Calculated properties

We ran GGA-PBE on substitutional Sn on the Si site (SnSi) (site 4 of 6) in orthorhombic IrNiSi2 in Pmm2 (16.7% Sn substitution) and found that its unit cell dimension a is 2.959 Å, its unit-cell edge length b is 3.585 Å, its c is 15.51 Å, its average distance from the impurity site to the 6 nearest atoms is 2.653 Å and its lattice volume change on a per-atom basis is 6.787 %.
We ran MACE-MPA-0 (machine-learned potential) on the (001) facet of diamond cubic elemental silicon in Fd-3m (H-capped slab of thickness 16.3 Å) and found that its surface energy γ relative to the bulk crystal and gas-phase H2 is 0.525 J/m^2.
We ran GGA-PBEsol on a film with its surfaces parallel to the (0001) planes of Ga13C2 (~12 Å thick, outermost Ga replaced by Al) and found that its conduction band minimum below the vacuum level is 3.4 eV.
We ran r²SCAN on the (100) facet of orthorhombic WGeSi in Cmmm (slab thickness = 9.3 Å) and found that its density of states within about 0.2 eV of the Fermi energy is 0.509 states/eV per atom.
When a nanosheet of monoclinic HfSnS4 in C2/m (2L) is calculated with PBE+D3(BJ), the cleaving energy is 0.4 J/m^2.
When a sheet of ZrTiSn2S8 in P2 (2 layers) is calculated with PBE+D3(BJ), the calculated minimum direct band gap is 0.843 eV.
We ran GGA-PBE on the (0001) surface of Cu2HfP2 in P-3m1 (18.2 Å film) and found that its density of states within about 0.2 eV of the Fermi energy is 0.146 states/eV per atom.
We ran r²SCAN on a neutral vacancy on the I sublattice (VI) in tetragonal Mg2AlN2I in I-4m2 (30-atom host supercell, chemical potentials taken from the elemental phases) and found that its defect formation enthalpy ΔH_f is 2.0 eV.
We ran GGA-PBEsol on orthorhombic W2CoNi in Pmmm and found that its density of states within about 0.4 eV of the Fermi energy is 0.743 states/eV per atom.
We ran DFT-LDA on orthorhombic TiCu6Al in Pmm2 and found that its mean atomic volume is 12 Å3/atom.
When trigonal Si2CGe in P3m1 is calculated with GGA-PBE, the density of states within about 0.4 eV of the Fermi energy is 0.147 states/eV per atom.
We ran DFT-LDA on a nanosheet of monoclinic PbSnO2 in P21/m (1L) and found that its E_vac − E_VBM is 4.7 eV.
We ran r²SCAN on Zn substituting for Cd in chalcopyrite CdSiAs2 in I-42d (1 in 8) and found that its unit cell dimension a is 5.882 Å, its c is 10.94 Å, its average distance from the impurity site to the 4 nearest atoms is 2.522 Å and its lattice volume change on a per-atom basis is -1.278 %.
When the (10-11) facet of rhombohedral Ni3Au2 in R-3m (slab thickness = 4.7 Å) is calculated with GGA-PBEsol, the workfunction is 5.1 eV.
We ran GGA-PBE on a neutral vacancy on the Zn sublattice (VZn) (site 1 of 4) in monoclinic CdZn4S4Se in Cm (30-atom host supercell, chemical potentials taken from the elemental phases) and found that its defect formation enthalpy ΔH_f is 3.3 eV.
We ran GGA-PBEsol on a neutral N vacancy (next to 3 Mo and 1 W) in WMoN2 in P3m1 (36-atom cell, from the pure elements) (remark: doubtful) and found that its defect formation enthalpy ΔH_f is 1.6 eV.
We ran GGA-PBE on a neutral Se-on-Sb antisite defect (SeSb) (next to 1 Se and 5 Te) in a sheet of Sb4SeTe5 (simulation box of 20 atoms) and found that its workfunction is 5.0 eV.
When monoclinic Sn2Ge2Se2STe in Pm is calculated with rev-vdW-DF2, the avg. distance from Se to its 3 NNs is 2.686 Å and the avg. distance from S to its 3 NNs is 2.607 Å.
When the (10-10) surface of NiPd in P-3m1 (4.7 Å film) is calculated with MEAM (force field), the surface formation energy is 1.3 J/m^2.
We ran GGA-PBEsol on a Sn substitutional (SnGe) in germanium-I (1 in every 32 substituted) and found that its substitutional energy is 0.2 eV.
When tetragonal Ni8Ag2Cu2SnSb3 in I4/mmm is calculated with PET-OMat-S (machine-learned potential), the mean atomic volume is 14 Å3/atom.
When a neutral Ta vacancy in TaW2Mo2N5 in P-6m2 (40-atom cell, from the pure elements) is calculated with PET-MAD-S 1.6 (machine-learned potential), the defect formation enthalpy ΔH_f is 0.8 eV.
We ran GGA-PBEsol on a neutral Cu-on-Li antisite in LiCuGa2S4 in I-42m (32-atom cell) and found that its average nearest-neighbor outward relaxation at the defect site is -0.076 Å and its displacement d_max of the most displaced host atom is 0.079 Å.
We ran RPBE on a neutral vacancy on the Pb sublattice (VPb) in rhombohedral PbSnSeTe in R3m (28-atom host supercell, chemical potentials taken from the elemental phases) (remark: doubtful: it includes the strain energy of another functional's geometry) and found that its defect formation enthalpy ΔH_f is 1.2 eV.